LaRhGa3 [I4mm] by r2SCAN → calculated band gap 0.00 eV
ordered Sn0.25Si0.75O2 [C2/m] by HSE06@PBE → calculated band gap 5.04 eV
AgInS2 [I4/mcm] by HSE06@PBE → calculated band gap 1.19 eV [experimental value: AgInS2 (chalcopyrite, I-42d): band gap 1.9 eV (298 K, low-temperature form)]
α-CsPbBr3, -1% (111) biaxial strain by GW (G0W0 from PBE) → calculated band gap 2.77 eV
cubic CuRh2O4, +1% (001) biaxial strain by revPBE → calculated band gap 0.00 eV
GeSnSSe [R3m], +2% (0001) biaxial strain, out-of-plane dimension fixed by HSE06 → calculated band gap 0.38 eV
AlSbO4 [P63mc] by HSE03 → calculated band gap 4.09 eV
GaYO3 [R-3c] by HSE06@PBE → calculated band gap 5.32 eV